PBEsol predicts that Ca2PdNiZn in Imm2 (under 10 GPa) has a density of states within about 0.2 eV of the Fermi energy of 0.448 states/eV per atom.

rev-vdW-DF2 predicts that BaSrPdZn in R3m has a density of states within about 0.2 eV of the Fermi energy of 0.734 states/eV per atom.

WC predicts that Nb2VRh in P4/mmm (+4.5% biaxial strain in the (001) plane) has a density of states within about 0.2 eV of the Fermi energy of 0.983 states/eV per atom, a ⟨v_F⟩ of 3.010 10⁵ m/s, a ΔE vs. the undeformed cell of 54.76 meV atom⁻¹ and a half-trace of the in-plane stress tensor (compression negative) of 12.01 GPa.

LAK gives ScZr3C in Pm-3m a density of states within about 0.2 eV of the Fermi energy of 1.085 states/eV per atom.

rSCAN predicts that NbZrCN in R3m has a density of states within about 0.2 eV of the Fermi energy of 0.327 states/eV per atom and a ⟨v_F⟩ of 6.758 10⁵ m/s.

SOGGA predicts that Ti4ZnInO2 in P-6m2 has a density of states within about 0.2 eV of the Fermi energy of 0.645 states/eV per atom.

r2SCAN+D3(BJ)-ATM+SOC predicts that YPd7 in Fm-3m has a density of states within about 0.2 eV of the Fermi energy of 0.952 states/eV per atom.

SCAN predicts that PdTeSe in Pmn21 has a density of states within about 0.2 eV of the Fermi energy of 0.491 states/eV per atom and a ΔE (vs. P3m1 phase) of 56.65 meV atom⁻¹.